Computed values

Crystal  Symmetry  System  Functional  Result
BaCoO2  No. 152  at a temperature of 300 K  r²SCAN+U  lattice thermal conductivity κL in the a direction 2.5 W m-1 K-1; κph ∥ b 2.5 W m-1 K-1; LTC along the c-axis 2.9 W m-1 K-1
NASICON-type KO12P3Sn2  -  -  DFT-r2SCAN  rms displacement of O along c at 298 K 0.101 Å; 298 K rms displacement ⟨u_⊥c²⟩^(1/2) of oxygen atoms 0.101 Å